trigonal SrZn₂F₆ [P3̄1m], neutral missing zinc atom (v_Zn), 27-atom host supercell | mBEEF | total spin moment per cell: 2 Bohr magnetons | max. atomic spin moment m_s: 0.175 Bohr magnetons
tetragonal CeIrGe₃ [I4mm] | r²SCAN | net magnetization: 0.14 Bohr magnetons per atom
tetragonal LaIrGeN [P4/nmm], (100) surface plane, film 10.1 angstroms in thickness | HSE (remark: doubtful: it includes the strain energy of another functional's geometry) | surface energy per unit area: 1.40 J/m²
hexagonal SrGa₅ [P6/mmm], (101̄0) surface plane, film 11.8 angstroms in thickness | r2SCAN+SOC (remark: doubtful) | DOS near E_F (about ±0.2 eV): 0.481 states/eV per atom
VCr5 [Cmmm] | vdW-DF-C09 | DOS near E_F (about ±0.4 eV): 0.619 states/eV per atom
monoclinic Cu₂CdGeSeS₃ [Cm] | r²SCAN | calculated energy band gap: 0.62 eV
rhombohedral Sc₃In₂Ga₂N₇ [R3m], silicon incorporated on the nitrogen sublattice (Si_N) (site 3 of 7), x_Si = 4.76% | HSE (remark: doubtful: the run may have ended in a false, metastable or unconverged electronic or spin state) | calculated widest band gap in the vicinity of the Fermi level: 0.223 eV | calculated HOMO-LUMO gap: 0.000 eV
NiVO4 [Imma], Mo substituting for V, 1 in 6 | HSE | ΔE_sub: 0.85 eV
cubic YZrZn₂ [Fm3̄m], (110) surface plane, film 4.8 angstroms in thickness | HSE | vacuum work function: 2.96 eV
Mo2VReTe8 [Imm2], neutral Te vacancy (site 3 of 4), 24-atom cell | HSE | calculated widest band gap in the vicinity of the Fermi level: 0.505 eV | calculated HOMO-LUMO gap: 0.505 eV
tetragonal Mg₂Cd₃ZnTe₆ [P4̄m2], neutral antisite cadmium on the magnesium sublattice (Cd_Mg), 24-atom host supercell | r2SCAN+D4 | calculated widest band gap in the vicinity of the Fermi level: 1.637 eV | calculated HOMO-LUMO gap: 1.637 eV
hexagonal TaNb₂AlB₈ [P6/mmm], vanadium incorporated on the tantalum sublattice, 1 of 4 replaced | BEEF-vdW | ΔE_sub: -0.20 eV